Computed values

mBEEF predicts that Sn2ZrSe6 (R-3, rhombohedral) (remark: doubtful: it includes the strain energy of another functional's geometry) has a formation energy per atom of -0.6 eV/atom.

PBEsol+DMFT gives B2 HfCo (Pm-3m, cubic) (remark: not the ground state) a maximum long-time d-shell magnetic moment in the paramagnetic phase of 0.510 Bohr magnetons, a largest instantaneous d-electron local moment of 1.497 Bohr magnetons and an effective mass enhancement of 1.771.

PET-OMat-S (machine-learned potential) gives SnCu4GeS6 (Cm, monoclinic) (+2% equibiaxial strain in (100)) a lowest zone-center optical phonon frequency (negative if imaginary) of 54.59 1/cm.

DFT (PBEsol) predicts that PtTa2Zr2 (I4/mmm, tetragonal) has a basal-plane resistivity scaling figure of merit (ρ0λ) of 8.216 10⁻¹⁶ Ω m², a ρλ along the c-axis of 11.95 10⁻¹⁶ Ω m², an isotropic Poisson ratio (VRH) of 0.341, a longitudinal wave velocity of the polycrystalline aggregate of 4.378 km s⁻¹, a polycrystalline transverse sound velocity of 2.150 km s⁻¹ and a Debye temperature from elastic constants of 271.6 K.

DFT (PBEsol) predicts that VSrF6 (R-3m, rhombohedral) (remark: without LO-TO splitting) has a highest-frequency Γ mode without LO–TO splitting of 621 1/cm.

PET-OMat-S (machine-learned potential) gives La4PAsSb2 (P2/m) a V/N of 32 Å3/atom.

DFT (PBEsol) gives Zn5S2Se2Te (Imm2) a V/N of 22 Å3/atom.

hybrid DFT (HSE06) gives In3Ru2Ti3 (P-62m, hexagonal) a computed VBM–CBM gap of 0.0 eV.

DFT (r2SCAN) gives Pb3HgSTe3 (Pm) a reciprocal of the direction-averaged inverse hole effective mass of 0.297 m_e and a highest phonon frequency at q = 0 for the cell used in the calculation of 209.4 1/cm.

PET-MAD-S 1.6 (machine-learned potential) predicts that FrRb2I2Br (Cm) has a V/N of 51 Å3/atom.

optB88-vdW gives TiRu3 (Pm-3m) a density of electronic states g(E) within roughly 0.2 eV on either side of the Fermi level of 1.182 states/eV per atom and an average Fermi velocity of 4.263 10⁵ m/s.

PET-MAD-S 1.6 (machine-learned potential) predicts that AlAgSe2 (P42/m, tetragonal) has a formation energy per atom of -0.7 eV/atom.